r2SCAN run on AuSn4(001) surface [I41/a], Au-terminated, with 2 Sn beneath finished: work function = 4.24 eV
r2SCAN run on cubic FeGe(111) surface, Ge-terminated, with 3 Fe beneath finished: work function = 4.65 eV